{"formula": "rutile FeF₂", "sg": "P4₂/mnm", "case": "+2% equibiaxial strain in (001), other strain components zero", "xc": "r2SCAN", "magnetic moment [μB per atom]": 0.00, "experimental value": "FeF2 (amorphous): saturation moment per atom 1.3 μB (film, approximate; saturated at high field, below 21 K, magnetization)"}
{"formula": "MoSe₂", "sg": "Pa3̄", "case": "pressure: 1.5 GPa", "xc": "rev-vdW-DF2", "magnetic moment [μB per atom]": 0.62}
{"formula": "Cr₃YNaO₈", "sg": "P3m1", "xc": "r2SCAN", "magnetic moment [μB per atom]": 0.46}
{"formula": "ordered Fe₂Sb₀.₅As₀.₅", "sg": "P4mm", "xc": "r²SCAN+rVV10", "magnetic moment [μB per atom]": 1.69}
{"formula": "CoFeF₄", "sg": "Cmmm", "case": "-1.6% [010] uniaxial strain", "xc": "SCAN", "magnetic moment [μB per atom]": 0.17}
{"formula": "Bi2FeAlO6", "sg": "R3", "case": "+1.5% uniaxial strain along [0001]", "xc": "PBEsol", "remark": "not the ground state", "magnetic moment [μB per atom]": 0.50}
{"formula": "Au2Mn2OF6", "sg": "Fd-3m", "xc": "PBE+U", "magnetic moment [μB per atom]": 0.73}
{"formula": "VSe", "sg": "Fm3̄m", "xc": "PBEsol", "remark": "not the ground state", "magnetic moment [μB per atom]": 1.36}
{"formula": "Co₄Fe", "sg": "C2/m", "xc": "SCAN", "magnetic moment [μB per atom]": 1.94, "experimental value": "Fe0.2Co0.8 (alloy): saturation moment per atom 1.95 μB"}
{"formula": "Cu2InGaO5", "sg": "P63/mmc", "xc": "PBE", "magnetic moment [μB per atom]": 0.22}
{"formula": "VMnAs₂", "sg": "P3̄m1", "xc": "LDA", "magnetic moment [μB per atom]": 0.63}
{"formula": "Mn₂CdTe₃", "sg": "P3̄m1", "xc": "RPBE", "magnetic moment [μB per atom]": 0.00}